Calculated properties

DFT-PBEsol gives Sc substituting for W (Sc(W)) in 2H-tungsten ditelluride [P63/mmc] (substitution level 1/8) (remark: doubtful: the moment doesn't fit the electron count, so bands are partly filled on this k-mesh) a M_tot per cell of 0.571 μ_B and a maximum local spin moment of 0.138 μ_B.
DFT-HSE06 gives a Lu substitutional (Lu(Cr)) (14-fold site) in delta-chromium (12.5% Lu-doped) a DOS near E_F (about ±0.4 eV) of 0.715 states/eV per atom.